DFT results

gas-phase reaction Y(OEt)3 → Y(OEt)2 + OEt / PBE0-D3(BJ) / Y-O bond length to the leaving ligand in the reactant 2.026 Å / total Mayer-Wiberg bond order to the leaving ligand 0.88 / relaxed bond stiffness (inverse compliance) of the bond being cleaved 291 N/m / Σq_Bader over the atoms of the leaving ligand, reactant state -0.75 e / electronic dissociation energy to unrelaxed fragments 454 kJ mol⁻¹
gas-phase reaction YCp2(OH) → YCp2 + OH / PBE0-D3(BJ) / Y-O bond length to the leaving ligand in the reactant 2.019 Å / total Mayer-Wiberg bond order to the leaving ligand 0.97 / relaxed bond stiffness (inverse compliance) of the bond being cleaved 293 N/m / Σq_Bader over the atoms of the leaving ligand, reactant state -0.75 e / electronic dissociation energy to unrelaxed fragments 524 kJ mol⁻¹
the gas-phase reaction YCp3(OH2) → YCp3 + H2O / PBE0-D3(BJ) / Y-O bond length to the leaving ligand in the reactant 2.474 Å / total Mayer-Wiberg bond order to the leaving ligand 0.28 / relaxed bond stiffness (inverse compliance) of the bond being cleaved 53 N/m / Σq_Bader over the atoms of the leaving ligand, reactant state 0.01 e / electronic dissociation energy to unrelaxed fragments 67 kJ mol⁻¹
gas-phase reaction YCl3(OMe2) → YCl3 + Me2O / PBE0-D3(BJ) / Y-O bond length to the leaving ligand in the reactant 2.291 Å / total Mayer-Wiberg bond order to the leaving ligand 0.37 / relaxed bond stiffness (inverse compliance) of the bond being cleaved 105 N/m / Σq_Bader over the atoms of the leaving ligand, reactant state 0.06 e / electronic dissociation energy to unrelaxed fragments 147 kJ mol⁻¹
gas-phase reaction YCl2(OMe) → YCl2 + OMe / PBE0-D3(BJ) / Y-O bond length to the leaving ligand in the reactant 1.968 Å / total Mayer-Wiberg bond order to the leaving ligand 1.03 / relaxed bond stiffness (inverse compliance) of the bond being cleaved 352 N/m / Σq_Bader over the atoms of the leaving ligand, reactant state -0.68 e / electronic dissociation energy to unrelaxed fragments 489 kJ mol⁻¹
gas-phase reaction YCp2(OSiMe3) → YCp2 + OSiMe3 / PBE0-D3(BJ) / Y-O bond length to the leaving ligand in the reactant 2.046 Å / total Mayer-Wiberg bond order to the leaving ligand 0.87 / relaxed bond stiffness (inverse compliance) of the bond being cleaved 258 N/m / Σq_Bader over the atoms of the leaving ligand, reactant state -0.75 e / electronic dissociation energy to unrelaxed fragments 556 kJ mol⁻¹